Simulation summary

At the DFT-PBEsol level, a neutral oxygen vacancy defect (next to 3 Fe and 1 Mg) in cubic MgGeFe₄O₈ in #216 (cell size N_atoms = 28) shows a density of states within about 0.4 eV of the Fermi level of 0.487 states/eV per atom, a spin polarisation near the Fermi level of -49.11 %, a net spin moment of the cell of 33.93 μB and a largest spin moment on one atom of 3.585 μB.
Experimentally, Pt (Fm-3m) has a shear modulus of 61 GPa (polycrystal, 291 K, pure, cast), a Young's modulus of 173 GPa (293 K, 99.9% Pt), a C11 of 347 GPa (cubic, single crystal, 298 K), a C12 of 251 GPa (cubic, single crystal, 298 K) and a C44 of 76.5 GPa (single crystal, 300 K). At the DFT-r2SCAN level, cubic platinum in #225 shows a density of states within about 0.4 eV of the Fermi level of 1.463 states/eV per atom, a shear modulus (Hill average) of 53.54 GPa, a Young's modulus (Hill average) of 150.8 GPa, an elastic constant C11 of 334.8 GPa, an elastic constant C12 of 243.1 GPa and an elastic constant C44 of 59.38 GPa.
According to r2SCAN+D3(BJ), a neutral boron interstitial in tetragonal intermetallic NaGa₄ in #139 (cell size N_atoms = 25) has a density of states within about 0.4 eV of the Fermi level of 0.260 states/eV per atom.
According to DFT-PBEsol, orthorhombic niobium tantalum silicide (NbTaSi₂) in #25 has a density of states within about 0.4 eV of the Fermi level of 0.398 states/eV per atom.